First-principles data

gas-phase dissociation Ru(acac)2(CO)2⁺ → Ru(acac)(CO)2 + acac⁺ (rearranged), acac: acetylacetonato; ωB97M-V//ωB97X-D3(BJ) (remark: not checked against measurements); dissociation energy at 0 K: 4.09 eV
NH2 adsorbed on hydroxylated monoclinic ZrO2(-111), with 4.5 bridging OH per nm², coverage 0.75 per nm², intact; r2SCAN+rVV10 (remark: not checked against measurements); adsorption energy (negative if bound): -1.07 eV
ordered Sc0.125Al0.875N (Cm), Sn substituting for Al, atomically ordered alloy, substitution at the 2a Wyckoff site, 4 neighbouring N atoms, average site–N distance 1.91 Å; r2SCAN with HSE06 band edges (remark: a charge may not be stable; such peaks were too low in GaN; this method missed its lab check on levels); emission peak if radiative (hole capture at charge 0): 3.07 eV
gas-phase negative ion formation via e⁻ + H2SO4 → HOSO3 + H⁻, parent molecule: sulfuric acid; B2GP-PLYP-D3(BJ)//ωB97X-D3(BJ) (remark: not checked against measurements); thermochemical threshold energy at 0 K: 4.08 eV
He + Ru system (two neutral atoms in free space), energies in the center-of-mass system, collision at zero impact parameter, lowest state found; scalar-relativistic CCSD(T) (remark: not checked against measurements); distance of closest approach (at 1000 eV): 0.2678 Å
an adlayer of atomic F on Ni-terminated δ-Ni2Si(100) (axes b < a < c), 1.05 nm² cell; rev-vdW-DF2 (remark: the surface itself rearranges); work function (11.5 per nm²): 6.49 eV; mean Bader charge per adsorbate (11.5 per nm²): -0.83 e
ligand-exchange pathway from B(CH3)3 + AlCl3 to BCl(CH3)2 + Al(CH3)Cl2 in the gas phase; PBE0-D3(BJ)//ωB97X-D3(BJ) (remark: not checked against measurements); reaction enthalpy at 298 K: 38.7 kJ/mol
single H adatom on monolayer MoS2; r2SCAN+rVV10 (remark: not checked against measurements); adsorption energy from the free atom (negative if bound): -0.756 eV
3C-SiC (F-43m), vanadium substituting for C, q = +3, V displaced from the lattice site on relaxation, similar to a vacancy–interstitial complex; HSE06 hybrid DFT; distance from V to C (the 3 nearest C among the neighbors of V and of its starting site): 1.99 Å; stretching force constant between V and C (the 3 nearest C among the neighbors of V and of its starting site): 9.9 eV/Å²; distance from V to Si (the 3 nearest Si among the neighbors of V and of its starting site): 2.26 Å; stretching force constant between V and Si (the 3 nearest Si among the neighbors of V and of its starting site): 14.1 eV/Å²; distance from V to Si (the 4th nearest Si among the neighbors of V and of its starting site): 3.48 Å; stretching force constant between V and Si (the 4th nearest Si among the neighbors of V and of its starting site): -1.5 eV/Å²
B2 PdCu (Pm-3m), at the r2SCAN equilibrium geometry; DFT (PBEsol); product ρλ of resistivity and mean free path (constant mean free path): 8.87 ×10⁻¹⁶ Ω m²
clean (0001) facet of Ru, reaction Hf(NMe2)4 → C8H23HfN4* + H* (by C-H scission; Hf(NMe2)4 = tetrakis(dimethylamido)hafnium) at a full inhibitor layer of ethanol (bound by EtOH → C2H5O* + ½ H2; 5.7 per nm²), 1.57 nm² supercell, gas pressure 10 Pa; transition-state theory on rev-vdW-DF2//r2SCAN+rVV10 (remark: not checked against measurements; the inhibitors move aside, over an unknown barrier; with estimated vibrations); Arrhenius activation energy of the reaction from the adsorbed state (250 °C): 1.58 eV; log10 of the rate constant of the reaction from the adsorbed state in s⁻¹ (250 °C): -6.6; log10 of the reverse rate constant in s⁻¹ (250 °C): 8.3; log10 of the reaction probability per collision (250 °C): -21.6
gas-phase reaction SiH4 → SiH3 + H; a collision-limit estimate on ωB97M(2)//PBE0-D3(BJ) (remark: not checked against measurements); log10 of an upper bound on the high-pressure rate constant in s⁻¹ (200 °C): -25.3; log10 of an upper bound on the high-pressure rate constant in s⁻¹ (300 °C): -17.9; log10 of an upper bound on the high-pressure rate constant in s⁻¹ (400 °C): -12.6
uncovered amorphous Al2O3 surface, reaction Al* + 3 HCl(g) + CO(g) → Al vacancy holding 3 H + AlCl3(CO)(g) at a top Al atom (originally bonded to 3 O), 1.11 nm² slab cell; r2SCAN+rVV10 (remark: not checked against measurements; one patch of a glass that a learned potential made); overall reaction energy per atom removed: -2.72 eV
amorphous InGaZnO4 quenched at 270 K/ps, Ga atom (bonded to 5 O; 3.94 Å from the defect) at an O vacancy (charge +2; the missing O was bonded to 1 Ga and 2 Zn; nearest metals Ga at 2.0 Å, Ga at 3.0 Å, Zn at 3.0 Å, Zn at 3.0 Å and Ga at 3.1 Å); LAK on r2SCAN geometries (remark: such values missed their lab check; a learned potential made the glass; includes a lasting rearrangement of the glass); quadrupole coupling C_Q of ⁷¹Ga: -18.9 MHz
gaseous W(NtBu)2(NMe2)⁻, singlet, anion of: bis(tert-butylimido)(dimethylamido)tungsten; ωB97X-D3(BJ); zero-point energy: 9.100 eV
Cl⁺ loss from the rearranged gas-phase CClBrI2⁺ ion to give CBrI2; ωB97M-V//ωB97X-D3(BJ) (remark: not checked against measurements); dissociation energy at 0 K: 6.68 eV
rutile SnO2 (P4_2/mnm), complex of the O vacancy and Al substituting for Sn, charge +2, spin 1/2, about Cs symmetry, nucleus: Al with 5 O at 1.79 to 2.03 Å, part of the defect, 2.03 Å from the atom with the most spin; r2SCAN on HSE06 geometries; quadrupole coupling eQVzz/h of ²⁷Al: 8.76 MHz; net spin on the atom (in its Voronoi cell): -0.010 electrons
the gas-phase dissociative electron attachment e⁻ + GaMeBr2 → GaBr2⁻ + CH3; r2SCAN-D4//ωB97X-D3(BJ) (remark: not checked against measurements); thermochemical threshold energy at 0 K: -0.13 eV
the aqueous cleavage of the Ge-Ge bond of Ge(GeH3)3-GeH3 (a cluster model of germanium) by HF2⁻, 3 further explicit waters, etchant at 1 mol/L, direct path with no adduct; r2SCAN-D4/SMD//B3LYP-D4 (remark: this method missed its lab check; no saddle was found, so a constrained structure stands in for it); Gibbs energy of the first transition state relative to the separated reactants (Ge-F forms and Ge-Ge breaks, 25 °C): 169.1 kJ/mol
electron-impact ion-pair formation of Be⁺ and I⁻ from gas-phase BeI; CCSD(T)//ωB97X-D3(BJ) (remark: not checked against measurements); thermochemical threshold energy at 0 K: 8.53 eV
bare Ru(0001) versus methylated amorphous SiO2 (SiOCH model) with 2.8 Si-CH3 per nm² and 1.4 OH per nm², initial uptake of bis(ethylcyclopentadienyl)ruthenium after the inhibitor (dimethylamino)trimethylsilane (100 Pa; a layer with a one-molecule gap in each cell wherever it stays, which leaves SiOCH with none), 10 Pa precursor partial pressure; transition-state theory on optB88-vdW//r2SCAN+rVV10 (no better than guessing on published processes) (remark: r2SCAN+rVV10 missed its lab check on sticking probabilities; first steps on ideal surfaces, not a film's selectivity; one patch of a glass that a learned potential made; the slab may have a lower form; this approach missed its lab check on selectivity; uptake on Ru(0001) may be too high; uptake on SiOCH may be too high); log10 of the uptake rate on Ru(0001) over that on SiOCH (250 °C): 14.7; log10 of the uptake rate on Ru(0001) over that on SiOCH (350 °C): 12.4
(101) surface of α-cristobalite SiO2 with a single-silanol density of 4.9 nm⁻², C atom (in a molecule with no bond to the surface; bonded to 4 C; one of 2 alike) of intact adsorbed 2,2,6,6-tetramethyl-3,5-heptanedione (enol), areal coverage of 0.61 per square nanometer; r2SCAN ΔSCF on r2SCAN+rVV10 geometries (remark: not checked against measurements); core-level C 1s binding-energy shift (relative to C bonded to 4 C in gaseous Hthd, 1.53, 1.53, 1.54 and 1.54 Å from its heavy neighbours): 0.32 eV; initial-state part of the C 1s shift (relative to C bonded to 4 C in gaseous Hthd, 1.53, 1.53, 1.54 and 1.54 Å from its heavy neighbours): 0.88 eV; final-state (screening) part of the C 1s shift (relative to C bonded to 4 C in gaseous Hthd, 1.53, 1.53, 1.54 and 1.54 Å from its heavy neighbours): -0.56 eV
reaction cyclo[C(CH3)CH2CH2CHCH]* → MeCpH* + H* on Si-terminated PtSi(011) (axes b < a < c), MeCpH: 1-methylcyclopentadiene; RPBE//rev-vdW-DF2 (remark: not checked against measurements); reaction energy (each species adsorbed separately): -0.37 eV
amorphous Ta2O5 with 4.7 OH groups/nm², surface O atom (bonded to H and Ta; 0.3 Å below the surface's top heavy atom); r2SCAN on r2SCAN+rVV10 geometries (remark: one small patch, and a learned potential made the glass; the surface is metastable, as it has a lower form); Bader charge of O (ground state): -1.22 e; Bader charge of O (with the core hole, counting its charge): -0.72 e